crystal & space group & system & functional & result & lab value \\
\hline
CuPdCo & P-3m1 & - & r2SCAN & net moment 0.71 μB per atom & - \\
θ-Al2O3 & C2/m & uniaxial strain ∥ [001]: -1.2% & PBEsol & calculated band gap 4.60 eV & unstrained Al2O3 (θ, C2/m): band gap = 7.4 eV \\